First-principles data

At the BEEF-vdW level, Bi substituting for Sb in Mg3Pd4Sb (space group R-3m) (1 in 4) shows a density of states within about 0.4 eV of the Fermi energy of 0.313 states/eV per atom.